DFT results

compound & symmetry & functional & remark & net magnetic moment μ [μ_B/atom] \\
\hline
Ni$_2$CuZn & P4/mmm & r2SCAN meta-GGA & the magnetic order is undecided & 0.17 \\
Mo2P2O7 & C2/c & r2SCAN+U & - & 0.00 \\